Within G0W0 with spin-orbit coupling, Sn3GeTe4 in R3m is found to have a calculated bandgap of 0.22 eV.

Cu2MgSnSe4 in I-4 was studied in HSE06, where its calculated bandgap equals 1.10 eV.

corundum-type Mg4Ta2O9 in P-3c1 was studied in HSE06, where its calculated bandgap equals 5.97 eV.

CuNb8Mo3O30(O2) in P1 was studied in HSE06, where its calculated bandgap equals 1.62 eV.

LaTa7O19 in P-6c2 was studied in r2SCAN, where its calculated bandgap equals 3.68 eV.

Within r2SCAN0, Sr26ScO27 in Fm-3m is found to have a calculated bandgap of 0.00 eV.

Within HSE06, Ge8Te7Se in R3m is found to have a calculated bandgap of 0.63 eV.

Ag24BiO4(PO4)7 in I23 was studied in r2SCANh, where its calculated bandgap equals 0.80 eV.